{"compound": "D023 HfAl3", "method": "PBEsol, quasi-harmonic to first order", "mean linear thermal expansion at 300 K by PBEsol [10⁻⁶/K]": 10.7, "mean linear thermal expansion from 300 to 1000 K by PBEsol [10⁻⁶/K]": 11.6, "mean Grüneisen parameter at 300 K by PBEsol": 1.57}
{"compound": "SrAu4In2", "space_group": "I4/mmm", "method": "PBEsol, quasi-harmonic to first order", "mean linear thermal expansion at 300 K by PBEsol [10⁻⁶/K]": 24.6, "mean Grüneisen parameter at 300 K by PBEsol": 3.30, "thermal pressure coefficient at 300 K by PBEsol [MPa/K]": 6.47}
{"compound": "Sr2PdPtP2", "space_group": "Imm2", "method": "PBEsol, quasi-harmonic to first order", "mean linear thermal expansion at 300 K by PBEsol [10⁻⁶/K]": 11.7, "mean linear thermal expansion from 300 to 1000 K by PBEsol [10⁻⁶/K]": 12.3, "mean Grüneisen parameter at 300 K by PBEsol": 1.64}
{"compound": "TiP2OS6", "space_group": "Fdd2", "method": "PBEsol, quasi-harmonic to first order", "mean linear thermal expansion at 300 K by PBEsol [10⁻⁶/K]": 27.4, "mean Grüneisen parameter at 300 K by PBEsol": 0.31, "thermal pressure coefficient at 300 K by PBEsol [MPa/K]": 0.35}
{"compound": "Li2BiSe2Br", "space_group": "P-3m1", "method": "PBEsol, quasi-harmonic to first order", "mean linear thermal expansion at 300 K by PBEsol [10⁻⁶/K]": 35.6, "mean Grüneisen parameter at 300 K by PBEsol": 2.08, "thermal pressure coefficient at 300 K by PBEsol [MPa/K]": 3.65}
{"compound": "Ga5Si11As4", "space_group": "R3m", "method": "PBEsol, quasi-harmonic to first order", "mean linear thermal expansion at 300 K by PBEsol [10⁻⁶/K]": 3.0, "mean linear thermal expansion from 300 to 1000 K by PBEsol [10⁻⁶/K]": 3.9, "mean Grüneisen parameter at 300 K by PBEsol": 0.42, "thermal pressure coefficient at 300 K by PBEsol [MPa/K]": 0.72}
{"compound": "CaMgTl2", "space_group": "Fm-3m", "method": "PBEsol, quasi-harmonic to first order", "mean linear thermal expansion at 300 K by PBEsol [10⁻⁶/K]": 24.1, "mean Grüneisen parameter at 300 K by PBEsol": 1.75, "thermal pressure coefficient at 300 K by PBEsol [MPa/K]": 2.79}
{"compound": "LaCuSi", "space_group": "P63/mmc", "method": "PBEsol, quasi-harmonic to first order", "mean linear thermal expansion at 300 K by PBEsol [10⁻⁶/K]": 9.9, "mean linear thermal expansion from 300 to 1000 K by PBEsol [10⁻⁶/K]": 10.6, "mean Grüneisen parameter at 300 K by PBEsol": 1.34, "thermal pressure coefficient at 300 K by PBEsol [MPa/K]": 2.56}